Formula & Symmetry & Theory & Remark & m$_{e}$* [m₀] \\
\hline
YInGa2N4 & P3m1 & DFT-PBEsol & - & 0.13 \\
BaSrAg$_{2}$P$_{2}$ & P$\bar{3}$m1 & DFT-r2SCAN & doubtful & 1.01 \\
BaMgPH & P6$_{3}$mc & DFT-r2SCAN & - & 0.42 \\
Na$_{3}$TaS$_{2}$Se$_{2}$ & Fmm2 & r2SCAN+rVV10 & - & 1.60 \\
CsZnP & P6$_{3}$/mmc & TASK & - & 0.40 \\
Ca3Zn3BiP2H3 & R3 & M11-L & - & 0.53 \\
Ca$_{3}$ZnN$_{2}$O & P4/mmm & revTPSS & - & 1.03 \\
Na2B2ZrO6 & R-3m & mBJ & - & 1.67 \\